Computed values

CdTe (space group F-43m) doped with 9.0×10²⁰ cm⁻³ N occupying 6.25% of the Te sublattice, periodic array of neutral dopants, at the undoped r2SCAN+rVV10 lattice, no spin-orbit coupling
functional: TASK on r²SCAN geometries
remark: not checked against measurements
energy shift of the top of the valence band on doping, with the cores of the host atoms lined up: 0.000 eV
unfolded weight at the valence band edge E_v: 91 %
N share of the VB edge: 4.6 %
ΔE_C on doping (host-core aligned): -0.400 eV
conduction-band-edge spectral weight after doping: 84 %
percentage contribution of nitrogen to the conduction band minimum (CBM): 4.7 %

InAlP₂ in space group P-4m2 doped to 3.4×10²⁰ cm⁻³ with O on the P sublattice (1.56% of sites), ordered alloy, periodic array of neutral dopants, at the undoped r2SCAN lattice, no spin-orbit coupling
functional: TASK on r²SCAN geometries
remark: not checked against measurements
energy shift of the top of the valence band on doping, with the cores of the host atoms lined up: -0.020 eV
unfolded weight at the valence band edge E_v: 95 %
O share of the VB edge: 0.2 %
valence band edge spin splitting (minority minus majority): 0.005 eV
ΔE_C on doping (host-core aligned): 0.036 eV
conduction-band-edge spectral weight after doping: 90 %

orthorhombic Pmc2₁ MgZnO₂ with Ge at 1.3×10²¹ cm⁻³ on 6.25% of Zn sites, ordered alloy, periodic array of neutral dopants, at the undoped r2SCAN lattice, site symmetry m, no spin-orbit coupling
functional: r2SCAN
remark: not checked against measurements; another form is close in energy, and other methods may prefer it
energy shift of the top of the valence band on doping, with the cores of the host atoms lined up: -0.001 eV
unfolded weight at the valence band edge E_v: 81 %
Ge share of the VB edge: 0.0 %

niobium-doped 2H-MoTe₂ (P63/mmc) at a doping level of 5.4×10²⁰ atoms/cm³ (4.17% Mo-site substitution), bulk layered crystal, periodic array of neutral dopants, at the undoped r2SCAN+rVV10 lattice, no spin-orbit coupling
functional: TASK on r²SCAN+rVV10 geometries
remark: not checked against measurements
energy shift of the top of the valence band on doping, with the cores of the host atoms lined up: 0.052 eV
unfolded weight at the valence band edge E_v: 97 %
Nb share of the VB edge: 3.3 %
ΔE_C on doping (host-core aligned): 0.024 eV
conduction-band-edge spectral weight after doping: 98 %
percentage contribution of niobium to the conduction band minimum (CBM): 0.8 %

α-Ga₂O₃ (R-3c) with Ta/(Ta+Ga) = 6.25% (2.6×10²¹ cm⁻³), periodic array of neutral dopants, at the undoped r2SCAN lattice, no spin-orbit coupling
functional: r2SCAN
remark: not checked against measurements; dopant states pin the Fermi level, so the carrier count is an estimate
energy shift of the top of the valence band on doping, with the cores of the host atoms lined up: -0.108 eV
unfolded weight at the valence band edge E_v: 94 %
Ta share of the VB edge: 0.2 %
valence band edge spin splitting (minority minus majority): 0.013 eV
ΔE_C on doping (host-core aligned): 0.145 eV
conduction-band-edge spectral weight after doping: 96 %

GaN (P63mc) with Y on 1.39% of the Ga sites (6.1×10²⁰ cm⁻³), periodic array of neutral dopants, at the undoped r2SCAN lattice, no spin-orbit coupling
functional: TASK on r²SCAN geometries
remark: not checked against measurements
energy shift of the top of the valence band on doping, with the cores of the host atoms lined up: -0.021 eV
unfolded weight at the valence band edge E_v: 99 %
Y share of the VB edge: 0.4 %
ΔE_C on doping (host-core aligned): 0.029 eV
conduction-band-edge spectral weight after doping: 98 %
percentage contribution of yttrium to the conduction band minimum (CBM): 0.4 %

anatase TiO₂ (I41/amd) with Sb/(Sb+Ti) = 1.56% (4.6×10²⁰ cm⁻³), periodic array of neutral dopants, at the undoped r2SCAN lattice, no spin-orbit coupling
functional: TASK on r²SCAN geometries
remark: not checked against measurements
energy shift of the top of the valence band on doping, with the cores of the host atoms lined up: -0.028 eV
unfolded weight at the valence band edge E_v: 99 %
Sb share of the VB edge: 0.1 %
ΔE_C on doping (host-core aligned): 0.034 eV
conduction-band-edge spectral weight after doping: 98 %
percentage contribution of antimony to the conduction band minimum (CBM): 0.0 %

Nb-substituted beta-Ga₂O₃ (C2/m, Ga-site fraction 1.67%, dopant concentration 6.3×10²⁰ cm⁻³), periodic array of neutral dopants, site beside 6 O, at the undoped r2SCAN lattice, site symmetry m, no spin-orbit coupling
functional: r2SCAN
remark: not checked against measurements; dopant states pin the Fermi level, so the carrier count is an estimate
energy shift of the top of the valence band on doping, with the cores of the host atoms lined up: -0.029 eV
unfolded weight at the valence band edge E_v: 97 %
Nb share of the VB edge: 0.0 %
valence band edge spin splitting (minority minus majority): 0.002 eV
ΔE_C on doping (host-core aligned): 0.027 eV
conduction-band-edge spectral weight after doping: 95 %

yttrium-doped R3m InGaZnO₄ with a dopant concentration of 1.4×10²¹ cm⁻³ (11.1% of the gallium sites), crystal with Ga and Zn in separate layers, periodic array of neutral dopants, at the undoped r2SCAN lattice, no spin-orbit coupling
functional: LAK on r²SCAN geometries
remark: not checked against measurements
energy shift of the top of the valence band on doping, with the cores of the host atoms lined up: 0.017 eV
unfolded weight at the valence band edge E_v: 97 %
Y share of the VB edge: 0.3 %
ΔE_C on doping (host-core aligned): 0.130 eV
conduction-band-edge spectral weight after doping: 93 %
percentage contribution of yttrium to the conduction band minimum (CBM): 1.4 %

2H-WS2 (P63/mmc) with Te on 1% of the S sites (3.7×10²⁰ cm⁻³), bulk layered crystal, periodic array of neutral dopants, at the undoped r2SCAN+rVV10 lattice, no spin-orbit coupling
functional: TASK on r²SCAN+rVV10 geometries
remark: not checked against measurements
energy shift of the top of the valence band on doping, with the cores of the host atoms lined up: 0.003 eV
unfolded weight at the valence band edge E_v: 100 %
Te share of the VB edge: 0.3 %
ΔE_C on doping (host-core aligned): -0.016 eV
conduction-band-edge spectral weight after doping: 98 %
percentage contribution of tellurium to the conduction band minimum (CBM): 0.8 %

GaSb (space group F-43m) doped with 2.7×10²⁰ cm⁻³ Cd occupying 1.56% of the Ga sublattice, periodic array of neutral dopants, at the undoped r2SCAN+rVV10 lattice, no spin-orbit coupling
functional: TASK on r²SCAN geometries
remark: not checked against measurements
energy shift of the top of the valence band on doping, with the cores of the host atoms lined up: 0.061 eV
unfolded weight at the valence band edge E_v: 95 %
Cd share of the VB edge: 1.3 %
ΔE_C on doping (host-core aligned): 0.022 eV
conduction-band-edge spectral weight after doping: 97 %
percentage contribution of cadmium to the conduction band minimum (CBM): 0.1 %

crystalline InAlP₂ (P-4m2) with 3.4×10²⁰ cm⁻³ of Mg impurities at 3.12% In-site occupancy, ordered alloy, periodic array of neutral dopants, at the undoped r2SCAN lattice, no spin-orbit coupling
functional: LAK on r²SCAN geometries
remark: not checked against measurements
energy shift of the top of the valence band on doping, with the cores of the host atoms lined up: 0.030 eV
unfolded weight at the valence band edge E_v: 97 %
Mg share of the VB edge: 0.3 %
ΔE_C on doping (host-core aligned): 0.030 eV
conduction-band-edge spectral weight after doping: 99 %
percentage contribution of magnesium to the conduction band minimum (CBM): 0.2 %

CdTe (space group F-43m) doped with 9.0×10²⁰ cm⁻³ In occupying 6.25% of the Cd sublattice, periodic array of neutral dopants, at the undoped r2SCAN+rVV10 lattice, no spin-orbit coupling
functional: LAK on r²SCAN geometries
remark: not checked against measurements; its carriers are neither clearly free nor bound
energy shift of the top of the valence band on doping, with the cores of the host atoms lined up: -0.025 eV
unfolded weight at the valence band edge E_v: 99 %
In share of the VB edge: 0.5 %
valence band edge spin splitting (minority minus majority): 0.020 eV

In₂O₃ in the Ia-3 structure with 3.12% substitution of In by As (9.5×10²⁰ cm⁻³), periodic array of neutral dopants, site beside 6 O, at the undoped r2SCAN lattice, site symmetry 1, no spin-orbit coupling
functional: LAK on r²SCAN geometries
remark: not checked against measurements; another form is close in energy, and other methods may prefer it
energy shift of the top of the valence band on doping, with the cores of the host atoms lined up: 0.001 eV
unfolded weight at the valence band edge E_v: 91 %
As share of the VB edge: 0.1 %

Ti-doped 3C-SiC (F-43m) with 3.12% of the C sites substituted (1.5×10²¹ cm⁻³), periodic array of neutral dopants, at the undoped r2SCAN lattice, site symmetry 3m, no spin-orbit coupling
functional: r2SCAN
remark: not checked against measurements
energy shift of the top of the valence band on doping, with the cores of the host atoms lined up: -0.242 eV
unfolded weight at the valence band edge E_v: 75 %
Ti share of the VB edge: 4.4 %

GaP (space group F-43m) doped with 3.9×10²⁰ cm⁻³ Mg occupying 1.56% of the Ga sublattice, periodic array of neutral dopants, at the undoped r2SCAN lattice, no spin-orbit coupling
functional: TASK on r²SCAN geometries
remark: not checked against measurements
energy shift of the top of the valence band on doping, with the cores of the host atoms lined up: 0.046 eV
unfolded weight at the valence band edge E_v: 96 %
Mg share of the VB edge: 0.3 %
ΔE_C on doping (host-core aligned): 0.029 eV
conduction-band-edge spectral weight after doping: 99 %
percentage contribution of magnesium to the conduction band minimum (CBM): 0.1 %